tetragonal SnAg₃Pt₄ [I4/mmm], +2.4% biaxial strain in (110), no Poisson relaxation by AM05 (remark: doubtful: the k-mesh, or the interpolation on it, may be too coarse) => D(E) averaged from about 0.2 eV below to about 0.2 eV above EF 0.376 states/eV per atom
tetragonal Ni₄Au₃Si [P4/mmm], at 9 GPa by optB88-vdW (remark: doubtful: the average over energy may be far from the value at the Fermi level itself, and can even change the other way) => D(E) averaged from about 0.2 eV below to about 0.2 eV above EF 0.814 states/eV per atom
trigonal ordered TiS₁.₅Te₀.₅ [P3m1] by HSE12s => D(E) averaged from about 0.2 eV below to about 0.2 eV above EF 0.238 states/eV per atom
tetragonal NiNb₂ [I4/mcm] by PBEsol => D(E) averaged from about 0.2 eV below to about 0.2 eV above EF 1.182 states/eV per atom
Ru3Ge [Fm-3m], on the lattice of Co3Ge by WC => D(E) averaged from about 0.2 eV below to about 0.2 eV above EF 1.340 states/eV per atom, average Fermi velocity 2.416 10⁵ m/s
rhombohedral Ga₃AuZr₂ [R-3m] by rSCAN => D(E) averaged from about 0.2 eV below to about 0.2 eV above EF 0.497 states/eV per atom
cubic WIn₂Br₆ [Fm-3m] by r2SCAN => D(E) averaged from about 0.2 eV below to about 0.2 eV above EF 1.098 states/eV per atom
hexagonal Sc₃O [P6₃22], +1.5% biaxial strain in (0001), no Poisson relaxation by v2-sregTM => D(E) averaged from about 0.2 eV below to about 0.2 eV above EF 1.384 states/eV per atom
Nb7Mo [P4/mmm] by r2SCAN+D3(BJ) => D(E) averaged from about 0.2 eV below to about 0.2 eV above EF 1.219 states/eV per atom
B2 TiNi, at 4 GPa by PBEsol => D(E) averaged from about 0.2 eV below to about 0.2 eV above EF 1.331 states/eV per atom, average Fermi velocity 3.542 10⁵ m/s
tetragonal PdRh₄Sc₅ [P4/mmm] by BEEF-vdW => D(E) averaged from about 0.2 eV below to about 0.2 eV above EF 0.480 states/eV per atom
tetragonal Ga₂Co₂Ir₂TiHf [P-4m2], in the HfMnIr₂Co₂Ga₂ lattice by r2SCAN => D(E) averaged from about 0.2 eV below to about 0.2 eV above EF 0.273 states/eV per atom, spin polarization P close to the Fermi level 92.74 %, maximum spin magnetic moment on a single atom 1.252 μB, M_orb for the most magnetic atomic species 0.016 μB
orthorhombic Cd₄SSeTe₂ [Cmmm] by vdW-DF-cx => D(E) averaged from about 0.2 eV below to about 0.2 eV above EF 0.342 states/eV per atom
hexagonal PdHfAs [P-62m] by PBEsol => D(E) averaged from about 0.2 eV below to about 0.2 eV above EF 0.587 states/eV per atom
orthorhombic In₃Rh₄Sc [Pmmm], uniaxial strain ∥ [010]: +3%, transverse dimensions constant by PBEsol => D(E) averaged from about 0.2 eV below to about 0.2 eV above EF 0.301 states/eV per atom, E_strain 10.17 meV per atom, σ (uniaxial, tension positive) 6.890 GPa
rhombohedral NiCo₃ [R-3m], (0001) in-plane biaxial strain of -1.5% by LDA+SOC => D(E) averaged from about 0.2 eV below to about 0.2 eV above EF 1.156 states/eV per atom, maximum spin magnetic moment on a single atom 1.509 μB, magnitude of the largest atomic orbital magnetic moment 0.060 μB
trigonal Ga₂Ir₂ScSr [P-3m1] by HSE06 => D(E) averaged from about 0.2 eV below to about 0.2 eV above EF 0.247 states/eV per atom, Voigt–Reuss–Hill shear modulus 46.16 GPa, modulus of elasticity (Hill average) 117.3 GPa, single-crystal elastic constant C11 197.7 GPa, single-crystal elastic constant C12 86.20 GPa, single-crystal elastic constant C13 34.36 GPa
NiSi [Pmmn] by HSE06 => D(E) averaged from about 0.2 eV below to about 0.2 eV above EF 0.186 states/eV per atom, average Fermi velocity 8.410 10⁵ m/s
cubic Co₇W [Fm-3m], +2% biaxial strain in (001), no Poisson relaxation by PBEsol => D(E) averaged from about 0.2 eV below to about 0.2 eV above EF 1.015 states/eV per atom, spin polarization P close to the Fermi level -60.16 %, maximum spin magnetic moment on a single atom 1.924 μB, magnetocrystalline anisotropy per atom (positive favours an easy axis over an easy plane) -0.023 meV per atom, K_MCA (> 0 for an easy axis) -0.330 MJ/m³, M_orb for the most magnetic atomic species 0.056 μB
tetragonal NbCrF₆ [P4/mmm], ferromagnetic by optB88-vdW (remark: doubtful: the cell isn't fully relaxed) => D(E) averaged from about 0.2 eV below to about 0.2 eV above EF 0.419 states/eV per atom, spin polarization P close to the Fermi level -14.63 %, maximum spin magnetic moment on a single atom 3.104 μB
trigonal Ga₂CdAu₂La [P-3m1] by r2SCAN => D(E) averaged from about 0.2 eV below to about 0.2 eV above EF 0.470 states/eV per atom
tetragonal InNi₆Sb [P4/mmm] by r2SCAN => D(E) averaged from about 0.2 eV below to about 0.2 eV above EF 0.693 states/eV per atom
Nb5CN4 [R-3m] by vdW-DF3-opt2 => D(E) averaged from about 0.2 eV below to about 0.2 eV above EF 0.437 states/eV per atom
cubic SnAuAg [F-43m] by SCAN => D(E) averaged from about 0.2 eV below to about 0.2 eV above EF 0.357 states/eV per atom, average Fermi velocity 11.54 10⁵ m/s
trigonal In₂Pb₂S₃Po₂ [P-3m1] by BEEF-vdW => D(E) averaged from about 0.2 eV below to about 0.2 eV above EF 0.104 states/eV per atom
Fe3AlB4 [Pmmm] by OFR2 => D(E) averaged from about 0.2 eV below to about 0.2 eV above EF 0.357 states/eV per atom, spin polarization P close to the Fermi level -24.63 %, maximum spin magnetic moment on a single atom 1.259 μB
hexagonal Ni₃PtSi₂ [P-6m2], at 3 GPa by TM => D(E) averaged from about 0.2 eV below to about 0.2 eV above EF 0.543 states/eV per atom
hexagonal titanium [P6/mmm], -0.5% [0001] uniaxial strain by HSE06 (remark: doubtful: the average over energy may be far from the value at the Fermi level itself, and can even change the other way) => D(E) averaged from about 0.2 eV below to about 0.2 eV above EF 0.462 states/eV per atom
orthorhombic Mg₂Si₃ [Pnnm] by PBEsol (remark: doubtful) => D(E) averaged from about 0.2 eV below to about 0.2 eV above EF 0.445 states/eV per atom
tetragonal Sn₃Cd₅ [P4/mmm], in the In₅Sn₃ lattice by HSE06 (remark: doubtful: it relaxed to a cell whose proportions differ from the given one's by over 8%) => D(E) averaged from about 0.2 eV below to about 0.2 eV above EF 0.382 states/eV per atom
trigonal Nb₂Ta₆Sc [P-3m1], +1% [11-20] uniaxial strain by PBEsol => D(E) averaged from about 0.2 eV below to about 0.2 eV above EF 1.250 states/eV per atom, E_strain 0.695 meV per atom, σ (uniaxial, tension positive) 1.274 GPa
BaHgGe [P63/mmc] by PBEsol+D3(BJ) (remark: doubtful) => D(E) averaged from about 0.2 eV below to about 0.2 eV above EF 0.203 states/eV per atom